Computed values

crystal  theory  remark  optical constant n at 1550 nm
a-As20Te80  r2SCAN with HSE06's shift  a learned potential made the glass  4.733
a-As45Ge25Se30  r2SCAN with HSE06's shift  a learned potential made the glass  3.588
amorphous In8Se61S31  r2SCAN with HSE06's shift  a learned potential made the glass  2.542
a-As26Se69S5  r2SCAN with HSE06's shift  a learned potential made the glass  2.730
a-As31Ge22Te47  r2SCAN with HSE06's shift  a learned potential made the glass  4.354
a-Sb34Ge16Se50  r2SCAN with HSE06's shift  a learned potential made the glass  3.667
a-As38Se62  r2SCAN with HSE06's shift  a learned potential made the glass  2.862
a-Sb30Ga12Se33Te25  r2SCAN with HSE06's shift  a learned potential made the glass  3.685
a-Ge28As23Se35Te14  r2SCAN with HSE06's shift  a learned potential made the glass  3.413
amorphous As28In12Se60  r2SCAN with HSE06's shift  a learned potential made the glass  2.945
amorphous Ga30Ge10Te44Se16  r2SCAN with HSE06's shift  a learned potential made the glass  3.272
amorphous Ge15Te50Se35  r2SCAN with HSE06's shift  a learned potential made the glass  3.505
amorphous Si46Te54  r2SCAN with HSE06's shift  a learned potential made the glass  3.135
a-Ge45Si8Se28S19  r2SCAN with HSE06's shift  a learned potential made the glass  3.707
amorphous Ge37As16S25Se22  r2SCAN with HSE06's shift  a learned potential made the glass  3.045
a-Ge32Sn14S54  r2SCAN with HSE06's shift  a learned potential made the glass  2.890
amorphous As19Si18Se45Te18  r2SCAN with HSE06's shift  a learned potential made the glass  2.675
a-Sb27Si19Se54  r2SCAN with HSE06's shift  a learned potential made the glass  2.885
a-Sb29Ge18Te53  r2SCAN with HSE06's shift  a learned potential made the glass  4.922
a-Sb37Ge29Te27Se7  r2SCAN with HSE06's shift  a learned potential made the glass  5.322
a-Sb36Ge26Te38  r2SCAN with HSE06's shift  a learned potential made the glass  5.193
a-Ga26Se74  r2SCAN with HSE06's shift  a learned potential made the glass  2.708
amorphous Ge25Sb20S40Te15  r2SCAN with HSE06's shift  a learned potential made the glass  3.304
a-Ge41As20Sb8Te31  r2SCAN with HSE06's shift  a learned potential made the glass  4.817
a-Ge39Si30Se31  r2SCAN with HSE06's shift  a learned potential made the glass  3.894
a-Ge21Sb20Te59  r2SCAN with HSE06's shift  a learned potential made the glass  4.852
a-Ge20Se59Te21  r2SCAN with HSE06's shift  a learned potential made the glass  2.816
a-Ge40S36Se24  r2SCAN with HSE06's shift  a learned potential made the glass  2.601
a-As39Sb17In13Te31  r2SCAN with HSE06's shift  a learned potential made the glass  4.808
amorphous Sb48Se52  r2SCAN with HSE06's shift  a learned potential made the glass  3.684
amorphous Ge20Sb12Te68  r2SCAN with HSE06's shift  a learned potential made the glass  4.695
amorphous Ge31Ga11Se50S8  r2SCAN with HSE06's shift  a learned potential made the glass  2.785